Computed values

Crystal, Symmetry, System, Functional, Remark, Substitutional energy [eV]
skutterudite IrP3, -, "substitutional arsenic impurity at the phosphorus site (AsP), site fraction 1/24", PET-OMat-S (machine-learned potential), -, 0.55
La4Ag3Zn, P4/mmm, "In substituting for Zn, 1 in 4", PET-OMAD-S (machine-learned potential), -, -0.42
GeSi11, C222, "substitutional bismuth impurity at the germanium site (BiGe), site fraction 1/4", optB88-vdW, doubtful: it includes the strain energy of another functional's geometry, 1.77
ScGeO, P4/nmm, "substitutional selenium impurity at the oxygen site (SeO), site fraction 1/8", OFR2, doubtful: it includes the strain energy of another functional's geometry, 6.34
TiPt3Te8, P-3m1, "substitutional rhodium impurity at the platinum site (RhPt) (site 1 of 2), site fraction 1/12", r2SCAN+D3(BJ), -, -0.34
CaPd2Au4, I4/mmm, "substitutional cadmium impurity at the palladium site (CdPd), site fraction 1/8", vdW-DF2, doubtful: it includes the strain energy of another functional's geometry, -0.39
NbIr, P4/mmm, "substitutional indium impurity at the niobium site (InNb), site fraction 1/16", PET-OMat-S (machine-learned potential), -, 0.90
La2Pd3AuSb4, C222, "substitutional arsenic impurity at the antimony site (AsSb) (site 2 of 3), site fraction 1/12", PET-OMat-S (machine-learned potential), -, -0.08
ordered Hf0.5Zr0.5Ge, Pmc21, "substitutional arsenic impurity at the germanium site (AsGe) (next to 2 Ge, 4 Hf and 3 Zr), site fraction 1/16", PBEsol, -, 0.01
Ca2PtNiN, P4/mmm, "Pd substituting for Pt, 1 in 6", rev-vdW-DF2, doubtful: it includes the strain energy of another functional's geometry, 0.33
Ta2Nb4Si5, C2/c, "substitutional zirconium impurity at the tantalum site (ZrTa), site fraction 1/8", PBEsol, -, 0.01
HfS3, P21/m, "substitutional bismuth impurity at the sulfur site (BiS) (site 3 of 3), site fraction 1/24", PBEsol, doubtful: it includes the strain energy of another functional's geometry, 4.35
Rh7Pt, Fm-3m, "substitutional cobalt impurity at the platinum site (CoPt), site fraction 1/4", PBEsol, -, 0.32
MnGa2Se4, I-4, "Al substituting for Mn, 1 in 5", r2SCAN, -, 0.93
Si2N2O, Cmc21, "Se substituting for O, 1 in 12", r2SCAN, doubtful: the cell isn't fully relaxed, 4.91
LiZrPdAl, F-43m, "Na substituting for Li, 1 in 8", HSE06, -, 1.67